## cubic Al1 Cu4 Pt1 in F-43m, cell parameters taken from MgPtCu4
TPSS results
density of states within about 0.2 eV of the Fermi energy: 0.376 states/eV per atom

## tetragonal Au1 Cu1 Ni2 in P4/mmm
r2SCAN+SOC results
density of states within about 0.2 eV of the Fermi energy: 0.874 states/eV per atom
maximum site-projected spin moment: 0.564 Bohr magnetons
maximum absolute site-resolved orbital moment m_orb: 0.036 Bohr magnetons

## tetragonal Cs1 K1 Pb2 Tl2 in P4mm
AM05 results
remark: doubtful
density of states within about 0.2 eV of the Fermi energy: 0.369 states/eV per atom

## rhombohedral Cu1 Ga1 La1 Ni1 in R3m, ε_[1-100] = +1.5%, uniaxial
DFT-PBEsol results
density of states within about 0.2 eV of the Fermi energy: 0.698 states/eV per atom
⟨vF⟩: 3.972 10⁵ m/s
strain energy per atom: 1.439 meV atom⁻¹
applied uniaxial stress (σ > 0 for tension): 1.693 GPa

## tetragonal Au1 Ta1 in P4/mmm, cell parameters taken from TaPt
MS2 results
density of states within about 0.2 eV of the Fermi energy: 0.675 states/eV per atom
⟨vF⟩: 6.390 10⁵ m/s

## Cs2AuCdI in P4/nmm, at 2 GPa
DFT-PBEsol results
density of states within about 0.2 eV of the Fermi energy: 0.256 states/eV per atom

## tetragonal Ga1 Nb4 Si1 in I422, cell parameters taken from Zr4GaSi
DFT-PBEsol results
density of states within about 0.2 eV of the Fermi energy: 0.791 states/eV per atom

## orthorhombic ordered Be2Zr0.5Ti0.5 in Immm, (001)-plane biaxial strain: +1%
SOGGA results
density of states within about 0.2 eV of the Fermi energy: 0.563 states/eV per atom
strain energy per atom: 2.103 meV atom⁻¹
average in-plane normal stress (+ tensile, − compressive): 2.725 GPa